[r2SCAN] CsClF2 (space group Pnnm), V_Cl^{0} center, vs. pure elements, 32 atoms/cell: formation energy = 2.16 eV
[PBEsol] Zr3Pt3ZnAl2 (space group Amm2): DOS near E_F (about ±0.2 eV) = 0.510 states/eV per atom, G_H = 49.88 GPa, polycrystalline Young's modulus (Hill) = 136.0 GPa, Voigt-Reuss-Hill Poisson ratio ν_VRH = 0.363, aggregate compressional wave velocity V_P = 4.713 km/s, speed of sound (shear waves, polycrystal) = 2.187 km/s
[LDA] SnZrNb2S8 (space group P3m1), neutral S-on-Sn antisite, 48-atom cell: DOS near E_F (about ±0.4 eV) = 0.360 states/eV per atom
[r2SCAN] HgZn2S2Se (space group P3m1), neutral Zn-on-Hg antisite (next to 1 S and 3 Se), 36-atom cell: mean outward displacement of first-shell atoms from the defect site = -0.180 angstrom, largest atomic shift in the host crystal = 0.305 angstrom
[r2SCAN+D3(BJ)] Mg5Sb (space group Cmmm), (100) surface plane, 6.6-Å-thick slab: DOS near E_F (about ±0.2 eV) = 0.408 states/eV per atom
[r2SCAN] Sr2Pd6Sn (space group C2/m): a = 10.13 angstrom, cell length b = 5.832 angstrom, c-axis lattice parameter = 6.346 angstrom, ρ = 8.540 g cm⁻³, mean distance to the closest neighbouring atom = 2.733 angstrom, lattice angle β of the conventional cell = 104.7 degrees
[r2SCAN] Ga2TeSe (space group P63mc), nanosheet, 1-layer-thick film (remark: doubtful): E_vac − E_CBM = 4.01 eV
[r2SCAN] Hf2Sb (space group I4/mmm), (001) surface, 18.9 Å film: vacuum work function = 4.16 eV
[mBEEF] VRuNiGa (space group I-4m2): DOS near E_F (about ±0.2 eV) = 0.418 states/eV per atom, average electron speed at the Fermi level = 1.898 10⁵ m/s
[HSE06] Ca2BiSbO6 (space group R3), Sn_Bi center, 1 out of 4 (remark: doubtful: it includes the strain energy of another functional's geometry): ΔE_sub = 0.20 eV
[PBEsol] Au5Sn4 (space group I4/m), (001) surface, 4.1 Å film: DOS near E_F (about ±0.2 eV) = 0.468 states/eV per atom
[r2SCAN] Y2CuTe, (010) film, about 11 Å thick (on the ordered crystal's own axes), with Se for the outermost Te: DOS near E_F (about ±0.2 eV) = 0.641 states/eV per atom
[PET-OMat-S (machine-learned potential)] Pd25Ge9 (space group P-3), Al_Ge center (8-fold site), 1 out of 9: ΔE_sub = -0.70 eV
[r2SCAN] Pd6Ag5Bi (space group Cmmm), (010) surface plane, 18.7-Å-thick slab: DOS near E_F (about ±0.2 eV) = 0.294 states/eV per atom
[r2SCAN] SrCo2N2 (space group I4/mcm): a = 6.000 angstrom, c-axis lattice parameter = 8.312 angstrom, ρ = 5.183 g cm⁻³, mean distance to the closest neighbouring atom = 1.993 angstrom, minimum atomic pair distance r_min = 1.726 angstrom
[LDA] SnGeTe2 (space group R3m), nanosheet, 1-layer-thick film: cleavage energy E_cl = 0.54 J/m^2